Computed values

Q: What does DFT (LDA) give for Ti5Ge (Cmmm, #65) (remark: doubtful: it includes the strain energy of another functional's geometry)?
A: The E_form is -0.28 eV per atom.

Q: What does N12 give for TaAlTiNaO6 (R3, #146) (remark: doubtful)?
A: The average electron effective mass is 2.44 m_0.

Q: What does DFT (PBEsol) give for As substituting for Ge (site 3 of 3) in ScMn6Ge6 (P6/mmm) (1 in 18)?
A: The electronic density of states near the Fermi level (within about 0.4 eV) is 0.579 states/eV per atom, the DOS spin polarization near E_F is 9.80 %, the total spin magnetic moment of the cell is 33.06 Bohr magnetons and the max. atomic spin moment m_s is 1.985 Bohr magnetons.

Task: estimate the OFR2 result for Ag at the Ni position in Ni4Pt4Co (I4/mmm, #139) (1/12 substitution) (remark: doubtful: it includes the strain energy of another functional's geometry).
Answer: substitution energy 0.74 eV